DFT results

crystal  symmetry  theory  enthalpy of formation [eV atom⁻¹]
YbScBi4O8I2  #139  DFT-PBEsol  -1.85